DFT results

Within evGW0@PBEsol, Ga5Al3N8 (space group P3m1) is found to have a theoretical electronic band gap of 3.97 eV. Ca8SnGeP2 (space group I4/mmm) (at 2 GPa) was studied in PBEsol, where its theoretical electronic band gap equals 0.00 eV.